We ran PET-OMat-S (machine-learned potential) on WFe2Ni (I4/mmm) and found that its bulk modulus B is 180 GPa.
When ZnHg₃S₄ (R3m, no. 160) is calculated with BEEF-vdW, the bulk modulus B is 49 GPa.
When RbAg₅ (P6/mmm, no. 191) is calculated with PET-MAD-S 1.6 (machine-learned potential), the bulk modulus B is 50 GPa.
When TiNi₃Zn₂ (P4/mmm, no. 123) is calculated with GGA-PBEsol, the bulk modulus B is 170 GPa.
We ran GGA-PBEsol on BaAgI3 (C2/m) and found that its bulk modulus B is 20 GPa.
We ran PET-OMat-S (machine-learned potential) on TiCoAl₂ (P4/mmm, no. 123) and found that its bulk modulus B is 131 GPa.
We ran PET-OMAD-S (machine-learned potential) on V₅Cu (Cmmm, no. 65) and found that its bulk modulus B is 170 GPa.
We ran GGA-PBEsol on CuInSn (P2/m, no. 10) and found that its bulk modulus B is 63 GPa.
We ran PET-OMat-S (machine-learned potential) on NaBaAs (P4/nmm, no. 129) and found that its bulk modulus B is 29 GPa.
When LiIn₄F₅ (I4/m, no. 87) is calculated with SevenNet-0+D3(BJ) (machine-learned potential), the bulk modulus B is 41 GPa.
We ran MACE-MPA-0 (machine-learned potential) on In₂Ga₃AsBi₄ (R3m, no. 160) and found that its bulk modulus B is 39 GPa.
We ran LDA on YPdAs (F4̄3m, no. 216) and found that its bulk modulus B is 114 GPa.